DFT results

According to PBEsol, LuKO$_{2}$ (space group P6$_{3}$/mmc) has a static dielectric constant κ of 14.3. At the PBEsol level, Sn$_{2}$HfGeO$_{8}$ (space group P2/m) shows a static dielectric constant κ of 15.4.